{"compound": "alpha-RbN3", "method": "DFT-HSE06", "calculated band gap Eg [eV]": 5.6}
{"compound": "KSrP", "space_group": "P-62m", "method": "DFT-r2SCAN", "calculated band gap Eg [eV]": 1.2}
{"compound": "MgSbAs", "space_group": "I2_12_12_1", "method": "HSE06 with spin-orbit coupling", "calculated band gap Eg [eV]": 1.3}
{"compound": "GaNbCl6", "space_group": "R-3", "method": "DFT-HSE06", "calculated band gap Eg [eV]": 2.1}